First-principles data

Formula	Space group	Functional	Cell volume per atom [Å³ per atom]
Fe4Co3	R3	MEAM (force field)	11.5